{"formula": "MgZnSe2", "sg": "P-4m2", "case": "Ir on Mg's site, an ordered alloy", "xc": "HSE06", "most positive stable charge [e]": 2, "lowest value of q among the stable charge states [e]": -1}
{"formula": "Aurivillius-phase SrBi2Ta2O9", "sg": "Cmc21, #36", "case": "Be_Bi", "xc": "DD-RSH-CAM", "remark": "this method missed its lab check", "most positive stable charge [e]": 3, "lowest value of q among the stable charge states [e]": -1}
{"formula": "alpha-As2Te3", "sg": "C2/m", "case": "Ni on As's site, on the 4i site with 6 Te neighbours at a mean 2.88 Å", "xc": "HSE06", "remark": "a charge may not be stable; this method missed its lab check", "most positive stable charge [e]": 1}
{"formula": "orthorhombic Sb2Se3", "case": "As_Se, 4c Wyckoff site, 5 Sb neighbors, mean distance 3.00 Å", "xc": "DD-RSH-CAM", "remark": "a further charge may be stable; this method missed its lab check", "most positive stable charge [e]": 5, "lowest value of q among the stable charge states [e]": -1}
{"formula": "InAl3P4", "sg": "P-43m, #215", "case": "Fe_i, alloy with an ordered atomic arrangement", "xc": "HSE06", "remark": "a lower state may be missing; this method missed its lab check", "most positive stable charge [e]": 2, "lowest value of q among the stable charge states [e]": 0.00}
{"formula": "Ga3AlP4", "sg": "P-43m, #215", "case": "B_i, alloy with an ordered atomic arrangement", "xc": "HSE06", "remark": "a lower state may be missing; a charge may not be stable; a further charge may be stable; this method missed its lab check", "most positive stable charge [e]": 3}
{"formula": "HfZrO4", "sg": "P-1, #2", "case": "Pd_Zr, alloy with an ordered atomic arrangement", "xc": "HSE06", "remark": "a further charge may be stable", "most positive stable charge [e]": 0.00, "lowest value of q among the stable charge states [e]": -4}
{"formula": "Al8SbAs7", "sg": "F-43m", "case": "Hf on Al's site, an ordered alloy, on the 16e site with 4 As neighbours at a mean 2.48 Å", "xc": "DD-RSH-CAM", "remark": "a further charge may be stable; this method missed its lab check", "most positive stable charge [e]": 1, "lowest value of q among the stable charge states [e]": 0.00}
{"formula": "InAl3As4", "sg": "P-43m, #215", "case": "Pt_Al, alloy with an ordered atomic arrangement", "xc": "HSE06", "most positive stable charge [e]": 1, "lowest value of q among the stable charge states [e]": -2}
{"formula": "cristobalite-like GeSe2", "sg": "I-42d", "case": "interstitial Ta", "xc": "HSE06", "remark": "a lower state may be missing; a charge may not be stable; a further charge may be stable; this method missed its lab check", "most positive stable charge [e]": 3, "lowest value of q among the stable charge states [e]": -3}
{"formula": "tetragonal ZrO2", "case": "Be_Zr", "xc": "HSE06", "most positive stable charge [e]": 4, "lowest value of q among the stable charge states [e]": -2}
{"formula": "zinc-blende ZnS", "sg": "F-43m", "case": "Sn on S's site", "xc": "DD-RSH-CAM", "remark": "a further charge may be stable", "most positive stable charge [e]": 4, "lowest value of q among the stable charge states [e]": -2}
{"formula": "zinc blende GaP", "case": "Ar_i", "xc": "HSE06", "remark": "the carriers may be the host's own; a lower state may be missing; this method missed its lab check", "most positive stable charge [e]": 2, "lowest value of q among the stable charge states [e]": 0.00}
{"formula": "cubic Sc2O3", "case": "Bi_Sc, 8a site, CN = 6 (O), d_avg = 2.12 Å", "xc": "HSE06", "remark": "a further charge may be stable", "most positive stable charge [e]": 2, "lowest value of q among the stable charge states [e]": -2}
{"formula": "tetragonal BaTiO3", "sg": "P4mm", "case": "Se on O's site, on the 1b site with 2 Ti neighbours at a mean 2.05 Å", "xc": "HSE06", "remark": "the perfect host is probably unstable at 0 K; a further charge may be stable", "most positive stable charge [e]": 4, "lowest value of q among the stable charge states [e]": 0.00}
{"formula": "BiSbTe3", "sg": "P2/m, #10", "case": "Sr_Bi, alloy with an ordered atomic arrangement", "xc": "DD-RSH-CAM", "remark": "this method missed its lab check", "most positive stable charge [e]": 0.00, "lowest value of q among the stable charge states [e]": -1}